{"formula": "Bi3Zn3Zr10", "sg": "P-62m, no. 189", "xc": "r2SCAN", "states at the Fermi level per eV per atom of its element (Zr 4d)": 0.47, "states at the Fermi level per eV per atom of its element (Zn 3d)": 0.014, "states at the Fermi level per eV per atom of its element (Bi 6s)": 0.003, "states at the Fermi level per eV per atom of its element (Bi 6p)": 0.050}
{"formula": "Ca3In3PtSn2", "sg": "P-62m, no. 189", "xc": "r2SCAN", "states at the Fermi level per eV per atom of its element (Ca 3d)": 0.19, "states at the Fermi level per eV per atom of its element (Pt 5d)": 0.071, "states at the Fermi level per eV per atom of its element (In 5s)": 0.050, "states at the Fermi level per eV per atom of its element (In 5p)": 0.25, "states at the Fermi level per eV per atom of its element (Sn 5s)": 0.007, "states at the Fermi level per eV per atom of its element (Sn 5p)": 0.32}